DFT results

rev-vdW-DF2 gives the reaction of adsorbed H2 with adsorbed F to give adsorbed HF and adsorbed H on Si-terminated PtSi(011) (lattice constants b < a < c) a transition-state H–H bond length for the bond being broken of 1.09 angstrom, a forming H-F bond distance at the TS of 1.17 angstrom, a magnitude of the TS imaginary frequency with the slab atoms held fixed of 1056 cm^-1, a transition-state net Bader charge of the adsorbate of -0.78 e and a ZPE(TS) − ZPE(reactant state) of 0.02 eV.

rev-vdW-DF2 predicts that the reaction H2* + Br* → HBr* + H* on N-terminated ε-TaN(10-11) (remark: the barrier may be too low, as DFT didn't follow the whole path; a reactant or product has no intact minimum) has a transition-state H–H bond length for the bond being broken of 1.58 angstrom, a forming H-Br bond distance at the TS of 1.89 angstrom, a magnitude of the TS imaginary frequency with the slab atoms held fixed of 417 cm^-1 and a transition-state net Bader charge of the adsorbate of -0.20 e.

rev-vdW-DF2 predicts that H2(a) → 2 H(a) over Ru(0001) predosed with O to 7.9 atoms/nm² (1.02 nm² surface supercell) has a transition-state H–H bond length for the bond being broken of 1.26 angstrom, a magnitude of the TS imaginary frequency with the slab atoms held fixed of 763 cm^-1, a transition-state net Bader charge of the adsorbate of -0.11 e and a ZPE(TS) − ZPE(reactant state) of -0.09 eV.

rev-vdW-DF2 predicts that the reaction H2* → 2 H* on Ir(111) precovered with 2.5 (MeCp) per nm² (1.61 nm² surface supercell) (remark: the saddle is mainly another motion than the bond's breaking) has a transition-state H–H bond length for the bond being broken of 0.78 angstrom, a magnitude of the TS imaginary frequency with the slab atoms held fixed of 451 cm^-1, a transition-state net Bader charge of the adsorbate of -0.01 e and a ZPE(TS) − ZPE(reactant state) of 0.03 eV.

rev-vdW-DF2 gives chlorine-assisted activation H2* + Cl* → HCl* + H* on Rh(111) precovered with 7.0 Cl per nm² (1.01 nm² surface supercell) a transition-state H–H bond length for the bond being broken of 1.70 angstrom, a forming H-Cl bond distance at the TS of 1.34 angstrom, a magnitude of the TS imaginary frequency with the slab atoms held fixed of 317 cm^-1, a transition-state net Bader charge of the adsorbate of -0.03 e and a ZPE(TS) − ZPE(reactant state) of 0.01 eV.

rev-vdW-DF2 gives H2* dissociation into 2 H* on the Al/Ni-terminated NiAl(110) surface (remark: DFT didn't follow the whole path) a transition-state H–H bond length for the bond being broken of 1.26 angstrom, a magnitude of the TS imaginary frequency with the slab atoms held fixed of 952 cm^-1, a transition-state net Bader charge of the adsorbate of -0.26 e and a ZPE(TS) − ZPE(reactant state) of -0.02 eV.

rev-vdW-DF2 predicts that the reaction H2* + F* → HF* + H* on Si-terminated hexagonal MoSi2(10-11) (remark: DFT didn't follow the whole path) has a transition-state H–H bond length for the bond being broken of 1.10 angstrom, a forming H-F bond distance at the TS of 1.17 angstrom, a magnitude of the TS imaginary frequency with the slab atoms held fixed of 881 cm^-1, a transition-state net Bader charge of the adsorbate of -0.70 e and a ZPE(TS) − ZPE(reactant state) of -0.01 eV.